When an isolated sheet of NbMoS4 in C2/m, #12 (number of layers: 1) is calculated with r2SCAN+rVV10, the density of states within about 0.2 eV of the Fermi energy is 0.474 states/eV per atom.
When a neutral Ge interstitial in Ca2Ge in I4/mmm (under +1.5% of biaxial strain in the (001) plane, 24-atom cell) is calculated with PBE, the calculated gap between the highest occupied and lowest unoccupied levels is 0.000 eV and the calculated largest gap near EF is 0.273 eV.